Computed values

(10-10) Ta2VFe3 surface [P6_3/mmc, No. 194], film thickness 8.4 Å by DFT (r2SCAN) (remark: doubtful) => work function 4.4 eV
(11-20) YTaN2 surface [P6_3/mmc, No. 194], film thickness 4.7 Å by DFT (r2SCAN) => density of states within about 0.2 eV of the Fermi level 0.405 states/eV per atom
Zr2Zn3 [P4/mbm, No. 127], neutral Zr vacancy, in the zirconium-rich limit, using a cell of 30 atoms by MACE-MPA-0 (machine-learned potential) => formation energy 2.5 eV
SrInP, (100)-oriented film, around 7 Å in thickness, indices relative to the ordered structure's axes, outermost Sr exchanged for Ca by DFT (PBEsol) => calculated band gap 0.0 eV
Hf3Co6B3Si2Ge [Fmm2] by PET-OMat-S (machine-learned potential) => bulk modulus 206 GPa
MgZnSiO4 [Cm, No. 8], Ga replacing Si (site 1 of 2), sublattice concentration 1/4 by DFT (r2SCAN) => net spin moment of the cell 1 μB, largest spin moment on one atom 0.653 μB
BaLaAl2Ge2 [P-3m1, No. 164], neutral Al vacancy, periodic cell with 54 atoms by DFT (PBEsol) (remark: doubtful: the cells may differ in a second way, such as a distortion that only some of them made, so their differences needn't come from the stated change) => density of states within about 0.4 eV of the Fermi level 0.474 states/eV per atom
(101) RbCo2Se2 surface [I4/mmm, No. 139], film thickness 11.0 Å by HISS => net magnetic moment 1.0 μB per atom
NbS2 [P-6m2, No. 187], As replacing S (site 3 of 4), sublattice concentration 1/24 by optPBE-vdW => density of states within about 0.4 eV of the Fermi level 0.741 states/eV per atom
Hf3Au2Al [Fd-3m], Ag substituting for Au, 1 in 8 by vdW-DF-cx (remark: doubtful: it includes the strain energy of another functional's geometry) => substitution energy 1.0 eV
MoIr5RhGa [Pmmm, No. 47] by DFT (PBEsol) => longitudinal speed of sound in a polycrystal 5.540 km/s, transverse speed of sound in a polycrystal 3.097 km/s, elastic Debye temperature 425.3 K
BaCuBSe3 [C2/m, No. 12] by DFT (PBEsol) => volume 23 Å³ per atom
(100) CaNiCN surface [P4/nmm, No. 129], film thickness 8.6 Å by DFT (r2SCAN) => work function 2.8 eV
Sb6S4Te5, neutral Te on the S site (site 1 of 4) in a sheet, periodic cell with 30 atoms by DFT (PBEsol) => height between the outermost atoms 7.333 Å, mean outward shift of the defect site's first shell of neighbours 0.056 Å, largest shift of a host atom 0.095 Å
WMo14Al [P4/mmm] by v2-sregTM => density of states within about 0.4 eV of the Fermi level 0.581 states/eV per atom
Al5GaP4As2 [Cm, No. 8] by hybrid DFT (HSE06) => density 3.120 g/cm³, mean distance to the nearest neighbour 2.381 Å, lattice constant a 20.34 Å, lattice constant b 3.916 Å, lattice constant c 6.780 Å, β of the conventional cell 109.4 °